Relaxed structures from a DFT study of N at the coincidence interface of Mo(110) with Ti(0001)

They can include metastable forms and reference structures, such as a clean host or a free molecule. Learned potentials proposed many of the starting structures, and made any amorphous part.

A periodic cell (Mo90NTi56), relaxed in r2SCAN with the first 29 atoms held:
147
Lattice="0 7.7175 0 -13.6428 0 0 -0.4604 0.2847 22.5876" pbc="T T T"
Ti -8.291 3.054 19.287
Ti -9.329 5.986 19.28
Ti -10.351 1.197 19.369
Ti -13.25 1.734 19.386
Ti -2.464 1.994 19.376
Ti -5.329 2.305 19.384
Ti -11.328 4.028 19.397
Ti -0.557 4.403 19.378
Ti -3.414 4.654 19.372
Ti -6.286 5.035 19.383
Ti -12.299 6.763 19.404
Ti -1.513 7.059 19.379
Ti -4.371 7.33 19.373
Ti -7.268 7.846 19.357
Mo -0.627 0.633 21.62
Mo -8.83 0.688 21.631
Mo -3.367 0.73 21.611
Mo -9.736 3.237 21.642
Mo -1.538 3.235 21.611
Mo -4.283 3.332 21.618
Mo -13.357 5.752 21.632
Mo -2.453 5.841 21.608
Mo -7.922 5.859 21.638
Mo -5.194 5.923 21.632
Mo -11.559 0.61 21.684
Mo -6.092 0.772 21.662
Mo -12.452 3.169 21.651
Mo -7.003 3.317 21.664
Mo -10.648 5.784 21.671
Mo -2.005 1.695 1.23
Mo -2.915 4.275 1.231
Mo -0.184 4.252 1.239
Mo -1.096 6.831 1.233
Mo -3.824 6.852 1.239
Mo -12.919 1.677 1.251
Mo -10.175 1.668 1.286
Mo -7.466 1.711 1.297
Mo -4.735 1.712 1.251
Mo -11.089 4.239 1.27
Mo -8.368 4.268 1.306
Mo -5.648 4.292 1.26
Mo -12.006 6.818 1.262
Mo -9.268 6.823 1.303
Mo -6.559 6.864 1.277
Mo -11.11 0.407 3.488
Mo -8.37 0.411 3.495
Mo -5.638 0.412 3.488
Mo -2.919 0.414 3.475
Mo -0.197 0.403 3.473
Mo -12.018 2.976 3.483
Mo -9.287 2.985 3.495
Mo -6.545 2.982 3.496
Mo -3.825 2.989 3.477
Mo -1.106 2.982 3.472
Mo -12.928 5.546 3.476
Mo -10.201 5.557 3.494
Mo -7.456 5.552 3.498
Mo -4.731 5.561 3.482
Mo -2.012 5.556 3.472
Mo -12.943 1.699 5.703
Mo -10.2 1.695 5.715
Mo -7.469 1.708 5.723
Mo -4.739 1.702 5.725
Mo -2.021 1.694 5.712
Mo -11.115 4.27 5.716
Mo -8.378 4.275 5.719
Mo -5.647 4.277 5.725
Mo -2.926 4.269 5.715
Mo -0.204 4.269 5.709
Mo -12.029 6.844 5.71
Mo -9.286 6.841 5.713
Mo -3.832 6.844 5.72
Mo -1.11 6.834 5.713
Mo -6.556 6.851 5.723
Mo -11.121 0.412 7.901
Mo -8.387 0.431 7.932
Mo -0.206 0.395 7.926
Mo -12.024 2.976 7.917
Mo -9.314 3.008 7.938
Mo -1.117 2.973 7.934
Mo -12.921 5.541 7.942
Mo -10.214 5.57 7.924
Mo -7.474 5.577 7.942
Mo -5.658 0.428 7.957
Mo -2.929 0.405 7.956
Mo -6.57 3.005 7.955
Mo -3.841 2.984 7.957
Mo -2.02 5.548 7.951
Mo -4.747 5.568 7.959
Mo -12.959 1.641 10.092
Mo -10.196 1.688 10.123
Mo -0.244 4.185 10.114
Mo -8.369 4.377 10.127
Mo -12.043 6.846 10.146
Mo -9.298 6.901 10.104
Mo -2.027 1.646 10.161
Mo -4.758 1.726 10.167
Mo -7.49 1.79 10.161
Mo -2.947 4.249 10.165
Mo -11.129 4.26 10.228
Mo -5.659 4.327 10.165
Mo -1.109 6.777 10.163
Mo -6.585 6.921 10.162
Mo -3.847 6.851 10.168
Ti -9.299 3.484 12.336
Ti -2.901 0.374 12.414
Ti -5.734 0.536 12.406
Ti -8.596 0.773 12.361
Ti -11.821 2.228 12.386
Ti -1.042 2.753 12.419
Ti -3.834 3.005 12.415
Ti -6.602 3.16 12.416
N -11.156 4.211 12.401
Ti -12.957 5.056 12.363
Ti -2.026 5.427 12.412
Ti -4.79 5.645 12.416
Ti -7.607 5.842 12.443
Ti -13.662 7.813 12.414
Ti -10.476 6.21 12.455
Ti -11.216 3.989 14.488
Ti -10.333 1.099 14.717
Ti -2.441 1.983 14.745
Ti -6.3 5.083 14.733
Ti -12.236 6.658 14.706
Ti -1.471 7.011 14.709
Ti -7.247 7.868 14.726
Ti -13.216 1.668 14.771
Ti -5.305 2.36 14.758
Ti -8.206 2.965 14.809
Ti -0.549 4.325 14.77
Ti -3.412 4.67 14.761
Ti -4.362 7.362 14.756
Ti -9.272 6.002 14.928
Ti -8.648 1.197 17.039
Ti -9.694 4.084 17.027
Ti -12.569 4.891 17.032
Ti -2.856 0.349 17.051
Ti -5.736 0.758 17.055
Ti -11.652 2.154 17.061
Ti -0.955 2.655 17.075
Ti -3.821 3.038 17.066
Ti -6.652 3.467 17.065
Ti -1.902 5.389 17.055
Ti -4.782 5.741 17.061
Ti -7.57 6.2 17.08
Ti -10.773 7.065 17.068
Ti -13.618 7.625 17.06

A slab (Mo90NTi56, net moment 13.8 μB), relaxed in r2SCAN with the first 29 atoms held:
147
Lattice="0 7.7175 0 -13.6428 0 0 0 0 33.23" pbc="T T F"
Ti -8.291 3.054 13.339
Ti -9.329 5.986 13.331
Ti -7.268 0.128 13.408
Ti -10.351 1.197 13.42
Ti -13.25 1.734 13.438
Ti -2.464 1.994 13.427
Ti -5.329 2.305 13.435
Ti -11.328 4.028 13.448
Ti -0.557 4.403 13.429
Ti -3.414 4.654 13.423
Ti -6.286 5.035 13.434
Ti -1.513 7.059 13.43
Ti -4.371 7.33 13.424
Ti -12.299 6.763 13.455
Mo -11.559 0.61 15.735
Mo -0.627 0.633 15.671
Mo -8.83 0.688 15.682
Mo -3.367 0.73 15.662
Mo -6.092 0.772 15.713
Mo -12.452 3.169 15.702
Mo -9.736 3.237 15.693
Mo -1.538 3.235 15.662
Mo -7.003 3.317 15.715
Mo -4.283 3.332 15.669
Mo -13.357 5.752 15.683
Mo -10.648 5.784 15.722
Mo -2.453 5.841 15.659
Mo -7.922 5.859 15.689
Mo -5.194 5.923 15.683
N -11.273 3.702 6.155
Ti -12.724 4.871 6.425
Ti -2.888 0.361 6.495
Ti -5.757 0.854 6.537
Ti -11.615 1.876 6.451
Ti -3.84 3.092 6.507
Ti -6.699 3.597 6.535
Ti -9.492 4.242 6.476
Ti -1.938 5.324 6.532
Ti -4.782 5.838 6.52
Ti -7.672 6.411 6.531
Ti -13.63 7.569 6.517
Ti -0.934 2.579 6.604
Ti -8.66 1.412 6.65
Ti -10.585 6.973 6.663
Ti -11.293 3.772 8.602
Ti -13.192 1.525 8.746
Ti -2.525 2.014 8.714
Ti -5.405 2.534 8.72
Ti -0.542 4.303 8.736
Ti -3.475 4.744 8.723
Ti -6.384 5.297 8.703
Ti -12.287 6.491 8.731
Ti -1.537 7.032 8.698
Ti -4.421 7.495 8.718
Ti -7.339 0.326 8.759
Ti -10.325 1.018 8.813
Ti -8.325 3.135 8.776
Ti -9.288 5.91 8.79
Ti -2.87 0.357 11.113
Ti -5.742 0.794 11.112
Ti -11.674 2.123 11.124
Ti -0.957 2.633 11.123
Ti -3.836 3.062 11.116
Ti -6.676 3.529 11.111
Ti -9.72 4.121 11.109
Ti -12.602 4.852 11.11
Ti -1.905 5.374 11.11
Ti -4.798 5.782 11.112
Ti -7.638 6.248 11.13
Ti -13.61 7.608 11.123
Ti -8.643 1.288 11.171
Ti -10.713 7.007 11.153
Mo -10.629 1.95 17.925
Mo -13.37 1.958 17.889
Mo -7.923 1.992 17.935
Mo -5.19 1.994 17.885
Mo -2.457 1.977 17.867
Mo -11.542 4.52 17.91
Mo -8.824 4.549 17.943
Mo -0.636 4.533 17.875
Mo -6.104 4.573 17.895
Mo -3.368 4.558 17.866
Mo -12.459 7.098 17.902
Mo -9.724 7.104 17.941
Mo -7.016 7.144 17.913
Mo -4.278 7.135 17.874
Mo -1.547 7.113 17.87
Mo -11.558 0.685 20.131
Mo -8.82 0.689 20.137
Mo -6.087 0.692 20.123
Mo -3.364 0.694 20.108
Mo -0.642 0.683 20.113
Mo -12.466 3.254 20.123
Mo -9.735 3.263 20.139
Mo -6.995 3.262 20.131
Mo -4.273 3.27 20.111
Mo -1.551 3.26 20.108
Mo -13.375 5.824 20.117
Mo -10.648 5.834 20.137
Mo -7.906 5.832 20.136
Mo -5.181 5.841 20.115
Mo -2.457 5.835 20.106
Mo -2.456 1.976 22.346
Mo -3.364 4.548 22.345
Mo -0.641 4.548 22.347
Mo -4.272 7.121 22.347
Mo -1.549 7.121 22.346
Mo -13.375 1.976 22.35
Mo -10.643 1.975 22.362
Mo -7.911 1.976 22.36
Mo -5.181 1.976 22.352
Mo -11.555 4.547 22.36
Mo -8.822 4.548 22.36
Mo -6.091 4.549 22.356
Mo -12.465 7.12 22.355
Mo -9.733 7.12 22.361
Mo -7.001 7.121 22.359
Mo -11.556 0.69 24.595
Mo -8.822 0.689 24.599
Mo -6.09 0.689 24.594
Mo -3.364 0.69 24.588
Mo -0.64 0.69 24.589
Mo -12.465 3.263 24.594
Mo -9.734 3.262 24.599
Mo -7 3.262 24.596
Mo -4.273 3.262 24.59
Mo -1.548 3.262 24.588
Mo -13.374 5.835 24.592
Mo -10.645 5.835 24.597
Mo -7.911 5.835 24.598
Mo -5.181 5.834 24.592
Mo -2.456 5.835 24.587
Mo -13.375 1.979 26.719
Mo -10.645 1.979 26.72
Mo -7.911 1.973 26.72
Mo -5.181 1.973 26.719
Mo -2.456 1.976 26.718
Mo -8.823 4.548 26.719
Mo -6.09 4.545 26.719
Mo -3.363 4.547 26.718
Mo -11.555 4.551 26.72
Mo -0.641 4.551 26.718
Mo -12.465 7.124 26.719
Mo -9.734 7.123 26.72
Mo -7.001 7.118 26.72
Mo -4.272 7.118 26.718
Mo -1.548 7.123 26.718

A slab (Mo90NTi56, net moment 15.3 μB), relaxed in r2SCAN with the first 29 atoms held:
147
Lattice="0 7.7175 0 -13.6428 0 0 0 0 33.23" pbc="T T F"
Ti -8.291 3.054 13.339
Ti -9.329 5.986 13.331
Ti -7.268 0.128 13.408
Ti -10.351 1.197 13.42
Ti -13.25 1.734 13.438
Ti -2.464 1.994 13.427
Ti -5.329 2.305 13.435
Ti -11.328 4.028 13.448
Ti -0.557 4.403 13.429
Ti -3.414 4.654 13.423
Ti -6.286 5.035 13.434
Ti -1.513 7.059 13.43
Ti -4.371 7.33 13.424
Ti -12.299 6.763 13.455
Mo -11.559 0.61 15.735
Mo -0.627 0.633 15.671
Mo -8.83 0.688 15.682
Mo -3.367 0.73 15.662
Mo -6.092 0.772 15.713
Mo -12.452 3.169 15.702
Mo -9.736 3.237 15.693
Mo -1.538 3.235 15.662
Mo -7.003 3.317 15.715
Mo -4.283 3.332 15.669
Mo -13.357 5.752 15.683
Mo -10.648 5.784 15.722
Mo -2.453 5.841 15.659
Mo -7.922 5.859 15.689
Mo -5.194 5.923 15.683
Ti -2.846 0.357 6.503
Ti -5.77 0.872 6.511
Ti -8.691 1.439 6.548
Ti -0.887 2.578 6.521
Ti -3.815 3.101 6.499
Ti -6.744 3.626 6.518
Ti -12.584 4.789 6.544
Ti -1.867 5.326 6.511
Ti -4.791 5.843 6.505
Ti -7.72 6.389 6.531
Ti -13.558 7.546 6.533
Ti -11.606 2.024 6.558
Ti -9.655 4.208 6.569
Ti -10.627 6.976 6.571
Ti -7.358 0.358 8.716
Ti -13.221 1.527 8.727
Ti -2.489 2.04 8.695
Ti -5.397 2.559 8.691
Ti -8.325 3.124 8.737
Ti -11.281 3.739 8.742
Ti -0.55 4.276 8.714
Ti -3.461 4.779 8.697
Ti -6.381 5.315 8.698
Ti -12.252 6.494 8.734
Ti -1.523 7.018 8.701
Ti -4.431 7.525 8.695
Ti -10.294 0.978 8.756
Ti -9.306 5.914 8.754
Ti -2.871 0.362 11.104
Ti -5.747 0.803 11.102
Ti -0.941 2.641 11.117
Ti -3.835 3.07 11.106
Ti -6.679 3.532 11.102
Ti -9.683 4.141 11.143
Ti -1.906 5.367 11.108
Ti -4.793 5.791 11.104
Ti -7.64 6.266 11.125
Ti -13.61 7.619 11.134
Ti -8.655 1.308 11.153
Ti -11.661 2.093 11.157
Ti -12.625 4.87 11.15
Ti -10.697 6.998 11.151
Mo -10.633 1.946 17.926
Mo -13.372 1.956 17.889
Mo -7.925 1.989 17.931
Mo -5.193 1.992 17.882
Mo -2.458 1.976 17.866
Mo -11.546 4.519 17.909
Mo -8.83 4.545 17.944
Mo -0.637 4.531 17.878
Mo -6.105 4.57 17.894
Mo -3.37 4.555 17.866
Mo -12.462 7.096 17.904
Mo -9.727 7.102 17.939
Mo -7.019 7.141 17.913
Mo -4.277 7.134 17.875
Mo -1.548 7.11 17.868
Mo -11.563 0.681 20.133
Mo -8.827 0.683 20.137
Mo -6.092 0.687 20.119
Mo -3.37 0.688 20.104
Mo -0.647 0.68 20.115
Mo -12.469 3.25 20.129
Mo -9.739 3.261 20.134
Mo -7 3.256 20.128
Mo -4.275 3.264 20.111
Mo -1.555 3.256 20.109
Mo -13.38 5.821 20.121
Mo -10.655 5.828 20.139
Mo -7.91 5.828 20.133
Mo -5.187 5.837 20.111
Mo -2.46 5.831 20.107
Mo -13.384 1.971 22.347
Mo -5.187 1.972 22.346
Mo -3.374 4.547 22.339
Mo -0.65 4.542 22.349
Mo -4.275 7.117 22.344
Mo -10.652 1.961 22.368
Mo -7.918 1.968 22.354
Mo -2.456 1.972 22.353
Mo -11.563 4.54 22.367
Mo -8.831 4.537 22.357
Mo -6.096 4.544 22.352
Mo -12.473 7.117 22.357
Mo -9.736 7.109 22.355
Mo -7.008 7.115 22.355
Mo -1.553 7.115 22.351
Mo -11.556 0.696 24.57
Mo -8.832 0.677 24.596
Mo -6.097 0.684 24.586
Mo -3.376 0.686 24.583
Mo -0.639 0.688 24.606
Mo -12.485 3.253 24.612
Mo -9.739 3.251 24.592
Mo -7.01 3.252 24.589
Mo -4.281 3.261 24.584
Mo -1.574 3.252 24.563
Mo -13.384 5.83 24.597
Mo -10.654 5.83 24.608
Mo -7.915 5.822 24.587
Mo -5.192 5.829 24.583
Mo -2.465 5.826 24.599
Mo -10.66 1.946 26.723
Mo -13.385 1.968 26.709
Mo -7.921 1.962 26.711
Mo -5.193 1.976 26.713
Mo -2.472 1.999 26.72
Mo -8.817 4.527 26.73
Mo -6.104 4.547 26.715
Mo -3.383 4.549 26.724
Mo -9.733 7.101 26.697
Mo -6.995 7.107 26.718
Mo -4.292 7.129 26.727
Mo -1.653 7.178 26.72
Mo -11.482 4.486 26.784
Mo -0.635 4.575 26.801
Mo -12.491 7.073 26.796
N -12.923 5.495 27.867

A slab (Mo90NTi56, net moment 15.3 μB), relaxed in r2SCAN with the first 29 atoms held:
147
Lattice="0 7.7175 0 -13.6428 0 0 0 0 33.23" pbc="T T F"
Ti -8.291 3.054 13.339
Ti -9.329 5.986 13.331
Ti -7.268 0.128 13.408
Ti -10.351 1.197 13.42
Ti -13.25 1.734 13.438
Ti -2.464 1.994 13.427
Ti -5.329 2.305 13.435
Ti -11.328 4.028 13.448
Ti -0.557 4.403 13.429
Ti -3.414 4.654 13.423
Ti -6.286 5.035 13.434
Ti -1.513 7.059 13.43
Ti -4.371 7.33 13.424
Ti -12.299 6.763 13.455
Mo -11.559 0.61 15.735
Mo -0.627 0.633 15.671
Mo -8.83 0.688 15.682
Mo -3.367 0.73 15.662
Mo -6.092 0.772 15.713
Mo -12.452 3.169 15.702
Mo -9.736 3.237 15.693
Mo -1.538 3.235 15.662
Mo -7.003 3.317 15.715
Mo -4.283 3.332 15.669
Mo -13.357 5.752 15.683
Mo -10.648 5.784 15.722
Mo -2.453 5.841 15.659
Mo -7.922 5.859 15.689
Mo -5.194 5.923 15.683
Ti -2.848 0.352 6.503
Ti -5.772 0.867 6.512
Ti -8.693 1.434 6.549
Ti -0.888 2.573 6.522
Ti -3.817 3.097 6.499
Ti -6.746 3.621 6.519
Ti -12.585 4.785 6.543
Ti -1.87 5.321 6.512
Ti -4.793 5.838 6.506
Ti -7.722 6.385 6.532
Ti -13.56 7.541 6.533
Ti -11.608 2.019 6.558
Ti -9.657 4.203 6.571
Ti -10.629 6.971 6.572
Ti -7.36 0.354 8.717
Ti -13.222 1.522 8.728
Ti -2.491 2.036 8.696
Ti -5.398 2.555 8.691
Ti -8.326 3.119 8.738
Ti -11.283 3.735 8.742
Ti -0.552 4.272 8.715
Ti -3.463 4.775 8.698
Ti -6.382 5.312 8.698
Ti -12.254 6.49 8.734
Ti -1.525 7.014 8.701
Ti -4.432 7.52 8.696
Ti -10.295 0.974 8.755
Ti -9.308 5.91 8.755
Ti -2.872 0.36 11.104
Ti -5.748 0.801 11.102
Ti -0.941 2.638 11.117
Ti -3.836 3.068 11.106
Ti -6.679 3.53 11.103
Ti -9.684 4.14 11.144
Ti -12.626 4.868 11.15
Ti -1.907 5.365 11.108
Ti -4.794 5.789 11.105
Ti -7.641 6.264 11.126
Ti -13.611 7.616 11.134
Ti -8.657 1.306 11.153
Ti -11.662 2.091 11.157
Ti -10.699 6.997 11.151
Mo -13.371 1.957 17.889
Mo -10.626 1.951 17.924
Mo -7.92 1.992 17.933
Mo -5.187 1.994 17.887
Mo -2.457 1.978 17.865
Mo -11.541 4.52 17.909
Mo -0.635 4.534 17.874
Mo -8.82 4.55 17.944
Mo -6.1 4.572 17.895
Mo -3.368 4.558 17.869
Mo -12.456 7.098 17.898
Mo -9.722 7.104 17.938
Mo -7.012 7.146 17.914
Mo -4.277 7.135 17.874
Mo -1.547 7.112 17.869
Mo -11.555 0.686 20.126
Mo -8.815 0.69 20.137
Mo -6.084 0.693 20.125
Mo -3.361 0.693 20.111
Mo -0.638 0.685 20.108
Mo -12.461 3.254 20.119
Mo -9.733 3.264 20.135
Mo -6.99 3.263 20.134
Mo -4.269 3.27 20.114
Mo -1.548 3.26 20.109
Mo -13.374 5.826 20.117
Mo -10.645 5.836 20.133
Mo -7.904 5.83 20.131
Mo -5.178 5.841 20.122
Mo -2.454 5.835 20.107
Mo -13.374 1.975 22.347
Mo -2.454 1.976 22.35
Mo -3.356 4.549 22.347
Mo -0.632 4.544 22.341
Mo -12.461 7.119 22.349
Mo -4.265 7.121 22.343
Mo -10.638 1.976 22.357
Mo -7.91 1.981 22.354
Mo -5.175 1.974 22.353
Mo -11.551 4.547 22.355
Mo -8.814 4.553 22.357
Mo -6.084 4.55 22.363
Mo -9.727 7.122 22.355
Mo -6.994 7.129 22.365
Mo -1.551 7.119 22.353
Mo -11.551 0.689 24.587
Mo -8.815 0.695 24.595
Mo -6.091 0.676 24.569
Mo -3.367 0.685 24.605
Mo -0.63 0.687 24.583
Mo -12.456 3.261 24.584
Mo -9.731 3.268 24.587
Mo -6.993 3.26 24.608
Mo -4.265 3.26 24.595
Mo -1.541 3.264 24.599
Mo -13.368 5.829 24.586
Mo -10.637 5.838 24.59
Mo -7.908 5.839 24.591
Mo -5.163 5.837 24.61
Mo -2.432 5.838 24.562
Mo -2.354 1.912 26.72
Mo -13.357 1.961 26.727
Mo -10.652 1.982 26.717
Mo -7.915 1.988 26.697
Mo -11.543 4.542 26.715
Mo -0.624 4.541 26.724
Mo -8.831 4.562 26.73
Mo -12.455 7.113 26.713
Mo -9.726 7.127 26.711
Mo -6.988 7.144 26.722
Mo -4.264 7.122 26.709
Mo -1.535 7.092 26.719
Mo -5.158 2.016 26.795
Mo -3.371 4.516 26.799
Mo -6.166 4.603 26.783
N -4.723 3.594 27.866
